{"formula": "Sc(cyclo[CCHCHCHCH]) adsorbed on Al/Sc-terminated Al3Sc(111)", "xc": "RPBE//rev-vdW-DF2", "remark": "the same calculation in rev-vdW-DF2 missed its lab check", "ΔE_f (vs. Sc(s), CH4(g), H2(g)) [eV]": 5.50}
{"formula": "beta-carborundum", "case": "point defect Au_{i}, [defect] = 1×10²⁰ cm⁻³, q = +1, ignoring scattering from mobile carriers", "xc": "r2SCAN + T-matrix and Boltzmann transport", "remark": "this method missed its lab check on dopants that give free carriers; the defect's scattering is probably a little low", "average rate of phonon scattering by defects at 2 THz [ns⁻¹]": 94, "average rate of phonon scattering by defects at 3 THz [ns⁻¹]": 430, "average rate of phonon scattering by defects at 4 THz [ns⁻¹]": 93, "average rate of phonon scattering by defects at 6 THz [ns⁻¹]": 47, "average rate of phonon scattering by defects at 8 THz [ns⁻¹]": 150, "average rate of phonon scattering by defects at 12 THz [ns⁻¹]": 210}
{"formula": "C2H5_ads → CH3_ads + CH2_ads on Mo2N(001) (β phase, Mo/N surface termination)", "xc": "rev-vdW-DF2", "remark": "not checked against measurements", "reaction energy at infinite separation of the adsorbed species [eV]": -0.12}
{"formula": "gas-phase dissociation AlMe3(OMe2)⁺ → AlMe2(OMe2)⁺ + CH3", "xc": "ωB97M-V//ωB97X-D3(BJ)", "remark": "not checked against measurements", "reaction energy for dissociation at 0 K [eV]": 0.48}